{"compound": "amorphous HfO2 with 6.7 OH/nm²", "system": "HfCl4 adsorbed on a full inhibitor layer of 2,2,6,6-tetramethyl-3,5-heptanedione (enol) (bound by Hthd + OH* → C11H19O2* + H2O; 1.7 per nm²), less one molecule per cell,, 1.19 nm² cell", "method": "ωB97M-V//r²SCAN+rVV10", "remark": "not checked against measurements; one patch of a glass that a learned potential made", "molecular adsorption energy (negative if bound) [eV]": -2.96}
{"compound": "bare Ru(0001)", "system": "NH3 adsorbed on a full inhibitor layer of aniline (bound by aniline → C6H6N* + ½ H2; 1.9 per nm²), 1.57 nm² cell", "method": "RPBE//r²SCAN+rVV10", "remark": "r2SCAN+rVV10 missed its lab check on layers' densities and losses", "molecular adsorption energy (negative if bound) [eV]": -0.09}
{"compound": "amorphous SiO2 with 4.1 OH/nm²", "system": "(ethylcyclopentadienyl)(pyrrolyl)ruthenium adsorbed on a full inhibitor layer of acetic acid (bound by AcOH + OH* → C2H3O2* + H2O; 3.4 per nm²), 1.45 nm² cell", "method": "ωB97M-V//r²SCAN+rVV10", "remark": "not checked against measurements; one patch of a glass that a learned potential made; the slab has a lower form", "molecular adsorption energy (negative if bound) [eV]": -0.86}
{"compound": "amorphous Al2O3 with 7.2 OH/nm²", "system": "dicarbonyl(methylcyclopentadienyl)(nitrosyl)molybdenum adsorbed on a full inhibitor layer of acetylacetone (enol) (bound by Hacac + OH* → C5H7O2* + H2O; 3.6 per nm²), 1.11 nm² cell", "method": "rev-vdW-DF2//r²SCAN+rVV10", "remark": "not checked against measurements; one patch of a glass that a learned potential made; the slab has a lower form", "molecular adsorption energy (negative if bound) [eV]": -0.54}
{"compound": "bare W(110)", "system": "trichloro(cyclopentadienyl)hafnium adsorbed on a full inhibitor layer of acetylacetone (enol) (bound by Hacac → C5H7O2* + ½ H2; 2.7 per nm²), less one molecule per cell,, 1.48 nm² cell", "method": "r²SCAN+rVV10", "remark": "not checked against measurements", "molecular adsorption energy (negative if bound) [eV]": -2.55}
{"compound": "H/Si(100)-(2×1) at one H per dimer atom", "system": "bis(2,4-dimethylpentadienyl)ruthenium adsorbed, 1.18 nm² cell", "method": "optB88-vdW//r²SCAN+rVV10", "remark": "not checked against measurements; crowded by its periodic images", "molecular adsorption energy (negative if bound) [eV]": -0.80}
{"compound": "pristine Cu(111)", "system": "trimethoxy(propyl)silane adsorbed, 1.48 nm² cell", "method": "RPBE//r²SCAN+rVV10", "remark": "not checked against measurements", "molecular adsorption energy (negative if bound) [eV]": 0.76}
{"compound": "a-Si3N4 with 4.3 NH2/nm² and 4.3 NH/nm²", "system": "(cyclopentadienyl)trimethoxohafnium adsorbed on a full inhibitor layer of acetylacetone (enol) (bound by Hacac + NH2* → C5H7O2* + NH3; 3.4 per nm²), less one molecule per cell,, 1.16 nm² cell", "method": "rev-vdW-DF2//r²SCAN+rVV10", "remark": "not checked against measurements; one patch of a glass that a learned potential made; the slab has a lower form", "molecular adsorption energy (negative if bound) [eV]": -0.68}
{"compound": "amorphous TiO2 with 4.1 OH per nm²", "system": "acetylacetone (enol) adsorbed, 1.46 nm² cell", "method": "rev-vdW-DF2//r²SCAN+rVV10", "remark": "not checked against measurements; one patch of a glass that a learned potential made", "molecular adsorption energy (negative if bound) [eV]": -0.96}
{"compound": "pristine Mo(110)", "system": "H2 adsorbed on a full inhibitor layer of acetic acid (bound by AcOH → C2H3O* + O* + ½ H2; 3.9 per nm²), 1.54 nm² cell", "method": "optB88-vdW//r²SCAN+rVV10", "remark": "r2SCAN+rVV10 missed its lab check on layers' densities and losses", "molecular adsorption energy (negative if bound) [eV]": -0.10}
{"compound": "clean TiN(100) surface", "system": "MoCl5 adsorbed on a full inhibitor layer of aniline (bound by aniline → C6H6N* + ½ H2; 4.5 per nm²), 1.78 nm² cell", "method": "rev-vdW-DF2//r²SCAN+rVV10", "remark": "not checked against measurements; it binds more strongly between the inhibitors; its electronic state is in doubt; the adsorbed precursor is ionized, so this holds only at about one per cell", "molecular adsorption energy (negative if bound) [eV]": -0.95}